{"formula": "TaNi2S3", "sg": "P21/m, no. 11", "xc": "r²SCAN+D3(BJ)", "average DOS within approximately ±0.4 eV of the Fermi level [states/eV per atom]": 0.580}
{"formula": "O1-NiO2", "sg": "P-3m1", "case": "Cu substituting for Ni, 1 in 9", "xc": "HSE06+D3(BJ)", "remark": "doubtful: it includes the strain energy of another functional's geometry", "substitution energy E_sub [eV]": 3.33}
{"formula": "Sc4Pt2AgCu", "sg": "R-3m, no. 166", "case": "neutral Sc-site vacancy (V_Sc) (next to 3 Ag, 1 Cu, 4 Pt and 6 Sc), 32 atoms per supercell", "xc": "HISS", "average DOS within approximately ±0.4 eV of the Fermi level [states/eV per atom]": 0.510}
{"formula": "ScPtNiGa", "sg": "P63mc", "case": "(10-10) surface, 14.4 Å film", "xc": "HSE06", "remark": "doubtful: it includes the strain energy of another functional's geometry", "surface energy σ [J/m²]": 1.96}